transition-state theory on rev-vdW-DF2//r²SCAN+rVV10 gives the reaction O-H* + Ru(EtCp)2 → O-Ru(EtCp)* + EtCpH (Ru(EtCp)2 = bis(ethylcyclopentadienyl)ruthenium) at a full inhibitor layer of 2,2,6,6-tetramethyl-3,5-heptanedione (enol) (bound by Hthd + OH* → C11H19O2* + H2O; 1.4 per nm²), less one molecule per cell, on amorphous SiO2 with 4.1×10¹⁴ OH/cm² (1.45 nm² cell, gas at 10 Pa) (remark: not checked against measurements; one patch of a glass that a learned potential made; the product can fall back, so it assumes a further step that takes 1 s; the slab has a lower form; with estimated vibrations) a log10(r_net / s⁻¹) per site at 350 °C, competing reactions neglected of -10.4. transition-state theory on optB88-vdW//r²SCAN+rVV10 predicts that the reaction [C2H5O]* + MoCl5 → Cl* + [C2H5O]MoCl4 at a full inhibitor layer of ethanol (bound by EtOH + OH* → C2H5O* + H2O; 4.5 per nm²) on hydroxylated m-ZrO2(-111) surface (4.5 bridging OH/nm²) (1.33 nm² cell, gas at 10 Pa) (remark: not checked against measurements; from a constrained structure, not a true saddle; in the adsorbed product the ligand only bridges to the surface; the top may be a constrained point on the way into the layer; with estimated vibrations) has a log10(k_−1/s⁻¹) for the reverse step at 400 °C of 2.2. transition-state theory on rev-vdW-DF2//r²SCAN+rVV10 gives MoF6 adsorbed on a full inhibitor layer of butanal (bound by butanal → C4H7O* + ½ H2; 5.9 per nm²), less one molecule per cell, on bare Mo(110) slab (1.54 nm² cell, gas at 10 Pa) (remark: not checked against measurements; it binds more strongly between the inhibitors; the adsorbed precursor is ionized, so this holds only at about one per cell; with estimated vibrations) a log₁₀ of the equilibrium fractional surface coverage of the undissociated molecule at 400 °C, reactions excluded of -1.7. rev-vdW-DF2//r²SCAN+rVV10 gives the reaction [C4H9S]* + Ru(C6H6)(chd) → [C4H9S]Ru(C6H6)* + chd (Ru(C6H6)(chd) = (benzene)(1,3-cyclohexadiene)ruthenium) at a full inhibitor layer of butanethiol (bound by BuSH → C4H9S* + ½ H2; 6.1 per nm²) on bare Cu(111) slab (1.48 nm² cell) (remark: not checked against measurements; from a constrained structure, not a true saddle) an apparent activation energy relative to the separated reactants of 7.82 eV and a ΔE‡ (from the adsorbed state) of 8.17 eV. optB88-vdW//r²SCAN+rVV10 predicts that bis(cyclopentadienyl)ruthenium adsorbed on (0001) surface of ruthenium with all fcc hollow sites occupied by hydrogen atoms (1.01 nm² cell) (remark: not checked against measurements) has a non-dissociative adsorption energy (negative if bound) of -0.67 eV. transition-state theory on r²SCAN+rVV10 predicts that the reaction [C8H17O3P]H* + MoO2Cl2 → [C8H17O3P]MoO2Cl* + HCl at a full inhibitor layer of octylphosphonic acid (bound by OctPO3H2 → OctPO3H2*; 4.5 per nm²) on amorphous Al2O3 with 7.2×10¹⁴ OH/cm² (1.11 nm² cell, gas at 10 Pa) (remark: not checked against measurements; from a constrained structure, not a true saddle; one patch of a glass that a learned potential made; the constraint may raise the top; the products lie above the transition state; the reference layer relaxed to a lower form; the slab has a lower form; with estimated vibrations) has an Arrhenius activation energy at 400 °C, relative to the adsorbed state of 1.25 eV, a log₁₀ of the Arrhenius prefactor for the surface reaction starting from the adsorbed state, in s⁻¹, at 400 °C of 12.4, a log10 of the forward rate constant from the adsorbed state (s⁻¹) at 400 °C of 3.0 and a lg of the reactive collision probability at the surface at 400 °C of -11.8. transition-state theory on rev-vdW-DF2//r²SCAN+rVV10 gives the reaction F* + HfCp(NMe2)3 → NMe2* + Hf(C5H5)F(NMe2)2 (HfCp(NMe2)3 = (cyclopentadienyl)tris(dimethylamido)hafnium) on (111)-oriented TiN terminated by a full monolayer of fluorine instead of the next plane of nitrogen (0.93 nm² cell, gas at 10 Pa) (remark: this method missed its lab check on sticking probabilities; a lower path may exist; a structure isn't fully relaxed; crowded by its periodic images) an Arrhenius activation energy at 250 °C, relative to the adsorbed state of 2.65 eV, a log10 of the forward rate constant from the adsorbed state (s⁻¹) at 250 °C of -16.3, a log10(k_−1/s⁻¹) for the reverse step at 250 °C of -9.4 and a lg of the reactive collision probability at the surface at 250 °C of -30.5. r²SCAN+rVV10 predicts that H2O adsorbed on a full inhibitor layer of 3-hexyne (bound by hexyne → C6H9* + ½ H2; 3.0 per nm²) on bare Pt(111) slab (1.67 nm² cell) has a change in the cell's dipole moment on adsorption (positive if its positive end points outward) of -0.14 e Å, a work function change upon adsorption of 0.15 eV, a ZPE correction to E_ads of 0.04 eV and an entropy change upon adsorption within the harmonic approximation, T = 250 °C, p = 1 bar of -100 J/(mol K). rev-vdW-DF2//r²SCAN+rVV10 predicts that the reaction N-H* + HfCl4 → N-HfCl3* + HCl on (0001) surface of β-Si3N4 bearing 6.0 chlorine atoms and 6.0 NH groups per square nanometer (1.50 nm² cell) (remark: r2SCAN+rVV10 missed its lab check on barriers; a lower path may exist) has a ΔE‡ (from the adsorbed state) of 3.60 eV and an apparent activation energy relative to the separated reactants of 3.31 eV. transition-state theory on r²SCAN+rVV10 predicts that AlCl3 adsorbed on a full inhibitor layer of butanethiol (bound by BuSH → C4H9S* + ½ H2; 6.1 per nm²), less one molecule per cell, on bare W(110) slab (1.48 nm² cell) (remark: not checked against measurements; it binds more strongly between the inhibitors; the reference layer relaxed to a lower form; with estimated vibrations) has an Arrhenius parameter E_a of molecular desorption at 250 °C of 0.41 eV, a log10(ν_des / s⁻¹) for desorption of the intact molecule at 250 °C of 16.1, a lg(k_des/s⁻¹), molecular desorption, T = 150 °C of 11.1, a lg(k_des/s⁻¹), molecular desorption, T = 250 °C of 12.1 and a lg(k_des/s⁻¹), molecular desorption, T = 350 °C of 12.7. rev-vdW-DF2//r²SCAN+rVV10 gives the reaction Ru(PhEt)(Et-chd) → Ru(PhEt)* + Et-chd (Ru(PhEt)(Et-chd) = (1-ethyl-1,4-cyclohexadiene)(ethylbenzene)ruthenium) on Co native oxide surface model: wurtzite CoO(0001), 5.7 OH/nm², all bridging (1.40 nm² cell) (remark: not checked against measurements; this method nearly closes the oxide's gap) an energy of the adsorbed products relative to the separated reactants of -0.76 eV, a ΔE_r for non-interacting reactants going to non-interacting products of -0.15 eV, an overall reaction energy, separated reactants to separated products (annealed surface) of -0.07 eV and a by-product desorption energy of 0.61 eV. HSE06-D3(BJ)//r²SCAN+rVV10 gives the reaction O-H* + MoF6 → O-MoF5* + HF (with that O pulled off the surface) on OH-covered m-HfO2(-111) (terminal hydroxyls: 2.3 nm⁻², bridging hydroxyls: 2.3 nm⁻²) (1.31 nm² cell) (remark: r2SCAN+rVV10 missed its lab check on barriers; a lower path may exist) an apparent activation energy relative to the separated reactants of -1.83 eV. transition-state theory on r²SCAN+rVV10 predicts that the reaction O-H* + Zr(NMe2)4 → O-Zr(NMe2)3* + HNMe2 (Zr(NMe2)4 = tetrakis(dimethylamido)zirconium) on disordered RuO2 layer on Ru(0001), with 3.8 OH per nm² (a model of ruthenium's native oxide) (1.57 nm² cell, gas at 10 Pa) (remark: not checked against measurements; one patch of a glass that a learned potential made) has a k_B T² d ln k_des/dT for the gaseous product at 250 °C of 1.37 eV, a lg(A/s⁻¹), desorption of the gaseous product, T = 250 °C of 17.9 and a log10 k_des (k_des in s⁻¹) for the gaseous product at 250 °C of 4.7. r²SCAN+rVV10 gives tetrakis(dimethylamido)hafnium adsorbed on a full inhibitor layer of butanethiol (bound by BuSH + OH* → C4H9S* + H2O; 5.5 per nm²), less one molecule per cell, on hydroxyl-covered wurtzite ZnO(0001) (bridging OH coverage 5.6 nm⁻²) (1.44 nm² cell) (remark: not checked against measurements; the polar slab has an unscreened field) a non-dissociative adsorption energy (negative if bound) of -0.63 eV. transition-state theory on optB88-vdW//r²SCAN+rVV10 gives the reaction C5H14NSi* + H2O → SiMe3(NMe2) + OH* at a full inhibitor layer of (dimethylamino)trimethylsilane (bound by SiMe3(NMe2) → SiC5H14N* + ½ H2; 2.0 per nm²) on bare Co(0001) slab (1.47 nm² cell, gas at 10 Pa) (remark: r2SCAN+rVV10 missed its lab check on layers' densities and losses) a log10(r_net / s⁻¹) per site at 150 °C, competing reactions neglected of -1.8, a log10(r_net / s⁻¹) per site at 250 °C, competing reactions neglected of -1.2, a log10(r_net / s⁻¹) per site at 350 °C, competing reactions neglected of -0.7 and a log10(r_net / s⁻¹) per site at 450 °C, competing reactions neglected of -0.3. transition-state theory on rev-vdW-DF2//r²SCAN+rVV10 predicts that the reaction Ru(EtCp)2 → Ru(EtCp)* + EtCp* (Ru(EtCp)2 = bis(ethylcyclopentadienyl)ruthenium) on (0001)-oriented hexagonal La2O3 with a hydroxyl-terminated surface carrying 10.0 OH sites per nm² (1.20 nm² cell, gas at 10 Pa) (remark: this method missed its lab check on sticking probabilities; crowded by its periodic images; the product can fall back, so it assumes a further step that takes 1 s; the saddle covers only part of the step; the slab has a lower form; the surface has many forms, and lower ones may exist; with estimated vibrations) has a log10(r_net / s⁻¹) per site at 150 °C, competing reactions neglected of -31.2, a log10(r_net / s⁻¹) per site at 250 °C, competing reactions neglected of -28.0, a log10(r_net / s⁻¹) per site at 350 °C, competing reactions neglected of -25.9 and a log10(r_net / s⁻¹) per site at 450 °C, competing reactions neglected of -24.3. transition-state theory on HSE06-D3(BJ)//r²SCAN+rVV10 predicts that the reaction Ru(C5H5)(CO)2* + H2 → RuH(CO)2* + CpH on OH-terminated amorphous Ta2O5 (4.7 OH per nm²) carrying O-Ru(C5H5)(CO)2* formed via O-H* + RuCpEt(CO)2 → O-Ru(C5H5)(CO)2* + C2H6 (1.27 nm² cell, gas at 10 Pa) (remark: not checked against measurements; a higher saddle may lie on the way; one patch of a glass that a learned potential made; the slab has a lower form) has a log10 of the forward rate constant from the adsorbed state (s⁻¹) at 250 °C of -1.9. r²SCAN+rVV10 predicts that the reaction O-[C6H11]* + MoCl5 → O-MoCl4* + [C6H11]Cl at a full inhibitor layer of 3-hexyne (bound by hexyne + H* → C6H11*; 2.7 per nm²), less one molecule per cell, on amorphous WO3 with 4.1 OH per nm² (a model of tungsten's native oxide) (1.46 nm² cell) (remark: not checked against measurements; a higher saddle may lie on the way; from a constrained structure, not a true saddle; may be too low, as electrons probably enter the slab's coarsely sampled conduction band; one patch of a glass that a learned potential made) has an apparent activation energy relative to the separated reactants of 2.18 eV and a ΔE‡ (from the adsorbed state) of 3.11 eV. RPBE//r²SCAN+rVV10 predicts that the reaction N-H* + MoO2Cl2 → N-MoOCl2(OH)* on θ-phase TaN(0001) capped by one monolayer of NH in the next N positions (0.89 nm² cell) (remark: not checked against measurements; a structure isn't fully relaxed; its electronic state is in doubt) has a reaction energy before product desorption, relative to the separated reactants, with the surface annealed of 0.21 eV. transition-state theory on r²SCAN+rVV10 predicts that the reaction O-H* + MoCl5 → O-MoCl4* + HCl at a full inhibitor layer of bis(dimethylamino)dimethylsilane (bound by SiMe2(NMe2)2 + H* → SiC4H12N* + C2H7N; 2.0 per nm²), less one molecule per cell, on amorphous MoO3 with an OH density of 4.1 nm⁻², as a model of native Mo oxide (1.46 nm² cell, gas at 10 Pa) (remark: not checked against measurements; from a constrained structure, not a true saddle; one patch of a glass that a learned potential made; the reference layer relaxed to a lower form; the top may be a constrained point on the way into the layer; with estimated vibrations) has an Arrhenius activation energy at 400 °C, relative to the adsorbed state of 0.51 eV, a log₁₀ of the Arrhenius prefactor for the surface reaction starting from the adsorbed state, in s⁻¹, at 400 °C of 13.2, a log10 of the forward rate constant from the adsorbed state (s⁻¹) at 400 °C of 9.4, a log10(k_−1/s⁻¹) for the reverse step at 400 °C of 11.7 and a lg of the reactive collision probability at the surface at 400 °C of 0.0.